Calculated properties

Formula	Symmetry	System	Method	Surface energy σ [J/m2]
orthorhombic CdCl₄Li₂	Pbam	(010) face	r2SCAN+rVV10	0.3